ThTe2 in P-3m1
functional: G0W0 with spin-orbit coupling
calculated band-gap energy: 1.89 eV

Ba3PO2N2H in C2/c
functional: hybrid DFT (HSE06)
calculated band-gap energy: 3.66 eV